First-principles data

[hybrid DFT (HSE06)] cubic Y2O3 (Ia-3), Hf on Y's site next to interstitial H, charge +1, spin 1/2, on the Y site with 6 O at a mean 2.28 Å, about C1 symmetry, nucleus: O with 4 Y at 2.24 to 2.32 Å and 1 H at 2.55 Å, 2.55 Å from the atom with the most spin (remark: this charge is never the stable one): oxygen-17 hyperfine interaction tensor eigenvalue closest to zero = -3.88 MHz, intermediate-magnitude principal value of the ¹⁷O hyperfine tensor = -3.97 MHz, largest-magnitude principal value of the ¹⁷O hyperfine tensor = -26.8 MHz, core contribution to the ¹⁷O Fermi contact term = 6.31 MHz
[B3LYP-D4/C-PCM] the second transition state in the aqueous cleavage of the Si-Si bond of Si(SiH3)3-SiH3 (a cluster model of silicon) by water (helped by H3PO4), 3 further explicit waters, etchant at 1 mol/L, associative path; at this point: Si-Si breaks: internuclear distance of the scissile Si–Si bond to the leaving group = 2.738 Å, unsigned wavenumber of the imaginary mode = 86 cm^-1
[hybrid DFT (HSE06)] monoclinic HfO2 (P21/c), Mg on Hf's site next to Y on Hf's site, in its lowest form at each charge (remark: the supercell may bias an open shell's anisotropy; its two charges lie on unlike sites or axes; not checked against measurements): thermodynamic transition level ε(0/-1) relative to the valence band maximum at a hydrostatic volumetric strain of -1.5% = 1.041 eV, thermodynamic transition level ε(0/-1) relative to the valence band maximum at a hydrostatic volumetric strain of +1.5% = 1.049 eV, CTL (0/-1) referenced to the valence band edge, -2% in-plane biaxial strain on (001) = 1.168 eV, CTL (0/-1) referenced to the valence band edge, +2% in-plane biaxial strain on (001) = 0.946 eV, CTL (0/-1) referenced to the valence band edge at -1% strain, uniaxial loading along [100] = 1.095 eV, CTL (0/-1) referenced to the valence band edge at +1% strain, uniaxial loading along [100] = 0.973 eV
[hybrid DFT (HSE06)] H_i in a-In-Sn-O (In:Sn = 5:1) (remark: a learned potential made the glass; not checked against measurements; the RPA puts such levels lower in energy; some of its traps are shallow in r2SCAN, and may ionise in a larger cell): standard deviation among samples of the (+1/-1) adiabatic transition level, each charge's most stable site = 0.20 eV
[r²SCAN+rVV10] SiOₓ glass (x = 1.75, simulated as Si40O70), one HF molecule, at one cell's bottleneck, in a ring of 8 Si and 7 O atoms, centred 2.09 Å from the nearest atom of the undisturbed glass, closest contact H to O 1.57 Å (remark: not checked against measurements; the glass is a bond-switching model; one of the path's saddles is unconfirmed, so the barrier may be too low): overall permeation barrier along the optimal minimum-energy path (MEP) through the glass, referenced to the isolated gas species = 0.16 eV, diffusion energy barrier ΔE_diff (top of the easiest pathway through the glass, with the lowest-energy site as zero) = 0.73 eV, change in the permeation barrier due to zero-point motion = 0.08 eV
[r²SCAN molecular dynamics] rearranged amorphous SiO2 with free OH, then modified by adding 4.1 HCl per nm², recoil ejection of SiCl2 from the surface, kick along the outward normal to the group SiCl2 as a whole, which has 2 Si-O bonds to the surface and whose Si lies 1.29 Å below the highest atom, 1.45 nm² cell at 0 K, one trajectory after a recoil of 32.21 eV (remark: a learned potential made the glass): ΔE_pot at 56.72 fs = 15.09 eV, ΔE_pot at 67.22 fs = 16.43 eV, ΔE_pot at 76.22 fs = 17.58 eV, ΔE_pot at 86.72 fs = 17.58 eV
[ωB97M-V/SMD//B3LYP-D4] Si-Si cleavage by OH⁻(aq) in SiGe modeled as the SiF3-Si(SiH3)2GeH3 cluster, 3 further explicit waters, etchant at 1 mol/L, an alternative to the lowest path found, associative path (remark: this method missed its lab check; rough, as a constrained structure stands in for a saddle): free energy of activation ΔG_act (25 °C, max. rise from reactants or any prior minimum) = 46.5 kJ mol⁻¹
[DFT (r2SCAN)] cubic Rh (#225), cleavage along the (311) plane (remark: this method missed its lab check; r2SCAN probably overstates the clean faces' magnetism; leaves out plastic flow and lattice trapping): lowest mode-I Griffith critical stress intensity K_G among all crack-front directions = 1.53 MPa m^0.5, mode I critical stress intensity factor from the Griffith criterion, maximized over crack-front directions = 1.55 MPa m^0.5
[r²SCAN+rVV10] N dangling bond (backed by two Si) near the interface of Si3N4 on the polar faces of Al0.25Ga0.75N, 3.3 Å into the amorphous Si3N4 from interface 2, the N face, (000-1), of Al0.25Ga0.75N against Si3N4, total charge 0, reaction: N• + H2 → N-H + H (remark: one path at one site in one model; not checked against measurements): ΔE(∞), reactants and products each at infinite separation = 0.37 eV
[ωB97M-V//r²SCAN+rVV10] SiH2Cl2 adsorbed on InP(100)-(2×2), ending in P dimers with one H each, coverage 0.72 per nm², reacted: split into SiH2Cl (on P) and Cl (on In), 1 Si-Cl bond opened (remark: not checked against measurements; other products may be lower): reaction energy for chemisorption from the gas, with reaction at the surface (negative = exothermic) = -0.68 eV
[DFT (PBEsol)] Ge(100)-(2×1), with one OH and one H on each dimer, and every OH on the same side of the row, band of the Hf-O stretch of O bonded to Ge and Hf (mixed with the motion of the slab's own bonds; Ge-O stretch of O bonded to Ge and Hf; 2 modes per cell) at the reacting site after the step O-H* + Hf(NEtMe)4 → O-Hf(NEtMe)3* + HNEtMe, 1.3 nm² cell (remark: the product may have lower forms): avg. bond length (stretching bonds) = 1.950 Å
[LAK with a full core hole on r²SCAN geometries] a-InGaZnO4 at a low density of 5.24 g/cm³, O atom (neighbours Zn at 1.89 Å (which has 4 O), Zn at 1.99 Å (4 O), In at 2.08 Å (5 O)), defect-free, quenched sample 6, 1 eV broadening, energy scale calibrated to ZnO's measured peak (remark: not checked against measurements; a learned potential made the glass): O K-edge XAS peak cross-section (1st of 2 peaks) = 0.97 Mb, maximum cross-section σ_max of O K-edge absorption peak 2 of 2 = 0.55 Mb
[DD-RSH-CAM] MgZn3Se4 (P-43m), interstitial B, an ordered alloy (remark: a lower state may be missing; this method missed its lab check): highest stable charge state = 3 e, q_min (lowest stable charge state) = -1 e
[harmonic transition-state theory on optB88-vdW//rev-vdW-DF2] the reaction CH3N(CH2)CH2CH2N* → CH2N(CH2)CH2CH2N* + H* on Al-terminated Ni2Al3(10-11) (remark: the same calculation in rev-vdW-DF2 missed its lab check on barriers): log10(k_f/s⁻¹) at 200 °C = -3.3, log10(k_f/s⁻¹) at 300 °C = -0.5, log10(k_f/s⁻¹) at 400 °C = 1.5, log10 of the reverse reaction rate per site in s⁻¹ at unit coverages and 300 °C = -3.7
[rev-vdW-DF2] HNMe2 + clean ZrN(100) adsorption system, coverage 0.73 per nm², intact (remark: the same calculation in r2SCAN+rVV10 missed its lab check): binding energy to the surface (negative if bound) = -1.11 eV
[harmonic transition-state theory on RPBE//rev-vdW-DF2] acac(ads) + HCOOH(ads) → Hacac(ads) + HCOO(ads) on Ir(100), Hacac: acetylacetone (enol), acac: acetylacetonate (remark: the barrier may be too low, as DFT didn't follow the whole path): log10 of the reverse reaction rate per site in s⁻¹ at unit coverages and 300 °C = 4.7
[r²SCAN+rVV10] a-SrTiO3, reaction Sr-O + NH3 → Sr-NH2 + H-O of one molecule with one Sr-O bond, at one 2.41 Å bond picked for a low transition state, with the attacked Sr bonded to 7 O, and the leaving O to 2 Ti and 1 Sr at angles of 106° and 159° to the bond (remark: a learned potential made the glass; other bonds change too): change in zero-point energy on forming the prereaction complex from the gas-phase molecule and the empty glass = 0.15 eV
[r²SCAN+rVV10] cadmoselite (CdSe), Pt-for-Cd substitution (Pt_{Cd}) (remark: this charge state isn't settled): QTAIM charge of the Pt atom with the defect in the +1 charge state = 0.19 e
[HSE06 on r²SCAN geometries] amorphous oxide of In and Zn in the atomic ratio 2:1, In atom (bonded to 4 O; 3.10 Å from the defect) at interstitial H (charge -1; as H on metal; nearest metals Zn at 1.7 Å, In at 2.0 Å, Zn at 2.5 Å, In at 3.1 Å and In at 3.3 Å) (remark: such values missed their lab check, which had only other elements; a learned potential made the glass; usually not the lowest form at this charge; includes a lasting rearrangement of the glass): ¹¹⁵In nuclear quadrupole coupling constant (C_Q) = 249 MHz
[binary-encounter-Bethe (BEB) theory on G0W0 levels//ωB97X-D3(BJ)] gaseous SeMe(OtBu), name: (tert-butoxo)(methyl)selenium (remark: not checked against measurements): Maxwellian-averaged ionization rate coefficient at an electron temperature of 2 eV = 6.9e-16 m³/s, Maxwellian-averaged ionization rate coefficient at an electron temperature of 3 eV = 4.9e-15 m³/s, Maxwellian-averaged ionization rate coefficient at an electron temperature of 5 eV = 3e-14 m³/s, Maxwellian-averaged ionization rate coefficient at an electron temperature of 10 eV = 1.5e-13 m³/s
[rev-vdW-DF2] *Mo(PF3)5 → *Mo(PF3)4 + *PF3 on the Si-terminated (110) facet of Mo5Si3 (remark: this method missed its lab check): activation energy from the adsorbed reactant = 0.54 eV
[ωB97M-V//ωB97X-D3(BJ)] gas-phase dissociative ionization e⁻ + MnCp(CO)(NH3) → Mn(CO)(NH3) + Cp⁺ + 2 e⁻ (remark: not checked against measurements; a ground state's spin is unsure; spin-contaminated): thermodynamic energy threshold E_thr at 0 K = 11.55 eV
[PBEsol ΔSCF on r²SCAN+rVV10 geometries] bare W(110), C atom (bonded to 2 H and 2 C, and to W of the surface) of intact adsorbed tricarbonyl(1,3-cyclohexadiene)ruthenium, coverage 0.88 per nm² (remark: not checked against measurements; partly dissociated, with a bond stretched by over 18%): core-level C 1s binding-energy shift (relative to C bonded to 2 H and 2 C in gaseous Ru(chd)(CO)3, after adding the adsorbate-free surface's work function) = -0.63 eV
[DFT (r2SCAN)] amorphous phase of In-Ga-Zn-O with 10:1:1 cation stoichiometry, In atom (bonded to 6 O; 3.59 Å from the defect) at an O vacancy holding two H (charge 0; as two H on metals; the missing O was bonded to 2 In and 1 Ga; nearest metals In at 1.8 Å, In at 2.1 Å, Ga at 2.9 Å, In at 3.2 Å and In at 3.5 Å) (remark: such values missed their lab check, which had only other elements; a learned potential made the glass): ¹¹⁵In nuclear quadrupole coupling constant (C_Q) = 150 MHz, quadrupole asymmetry parameter η = 0.79